DFT results

Task: estimate the r2SCAN+rVV10 result for monoclinic MgV2O6 (001) on a tetragonal CuInSe2 (110) substrate.
Answer: work of separation W_sep 0.545 J/m^2, shortest nearest-neighbour distance across the interface 2.10 Å and interface dipole (ID) -0.147 eV

Task: estimate the r2SCAN+rVV10 with HSE06 band edges result for a cubic GeTe (100)/cubic BP (110) junction.
Answer: valence band offset of the film with respect to the substrate 0.813 eV and conduction band offset of the film with respect to the substrate -0.856 eV

Q: What does HSE06 + SOC give for an Al0.6875Ga0.3125As0.4375P0.1875Sb0.375/AlAs heterostructure, pseudomorphic on GaAs(001)?
A: The conduction band offset of the second layer with respect to the first layer is -0.0845 eV, the valence band offset of the first layer with respect to the second layer is 0.724 eV, the calculated energy gap of the first layer is 1.33 eV and the calculated energy gap of the second layer is 1.97 eV.

Task: estimate the r2SCAN result for face-centered cubic cobalt.
Answer: bulk modulus B0 212 GPa
Experimentally, it has a bulk modulus of 187 GPa (fcc).

Q: What does r2SCAN+rVV10 give for triclinic HfZrO4 (001) [baddeleyite (001)] on a tetragonal Ba2OTe (001) substrate?
A: The work of separation W_sep is 0.854 J/m^2, the shortest nearest-neighbour distance across the interface is 2.72 Å and the interface dipole (ID) is 1.25 eV.

Q: What does r2SCAN+rVV10 give for orthorhombic Ca2Si (011) on a zinc-blende BN (110) substrate?
A: The work of separation W_sep is 0.852 J/m^2, the shortest nearest-neighbour distance across the interface is 2.31 Å and the interface dipole (ID) is -1.89 eV.

Q: What does r2SCAN+rVV10 give for Pbca HfO2(010) on R-3m Sb2Te3(0001)?
A: The work of separation W_sep is 0.393 J/m^2, the shortest nearest-neighbour distance across the interface is 2.89 Å and the interface dipole (ID) is 0.637 eV.

Q: What does r2SCAN+rVV10 give for B1 LuN (100) on a cubic C (100) substrate?
A: The shortest nearest-neighbour distance across the interface is 1.32 Å.

Task: estimate the r2SCAN+rVV10 result for cubic FeNi3 (100) on a trigonal GeO2 (10-11) substrate.
Answer: shortest nearest-neighbour distance across the interface 1.95 Å

Q: What does r2SCAN+rVV10 give for orthorhombic KCuO2 (010) on a tetragonal BaTe3 (100) substrate?
A: The work of separation W_sep is 0.139 J/m^2, the shortest nearest-neighbour distance across the interface is 3.50 Å and the interface dipole (ID) is -1.27 eV.

Task: estimate the r2SCAN+rVV10 result for Fm-3m Ni(111) on Im-3m Mo(111).
Answer: work of separation W_sep 4.71 J/m^2, shortest nearest-neighbour distance across the interface 2.53 Å and contact potential difference Φ(film) − Φ(substrate) 0.744 eV

Task: estimate the HSE06 + SOC result for an InxGa1−xP (x = 0.5)/In0.5625Al0.4375As0.125P0.875 heterostructure, pseudomorphic on GaAs(001).
Answer: conduction band offset of the second layer with respect to the first layer 0.0939 eV, valence band offset of the first layer with respect to the second layer 0.0899 eV, calculated energy gap of the first layer 1.94 eV and calculated energy gap of the second layer 2.12 eV